Computed values

* C2SiGe5 (space group Pm, no. 6): r²SCAN mean distance from Si to its nearest neighbour 1.889 Å, mean distance from Ge to its nearest neighbour 2.039 Å
* Sr2Ir2Si5Ge (space group Amm2, no. 38): r²SCAN mean distance from Si to its nearest neighbour 2.390 Å